Computed values

We ran HSE06 on CaOCl (space group C2/m, #12) and found that its calculated band gap is 5.47 eV.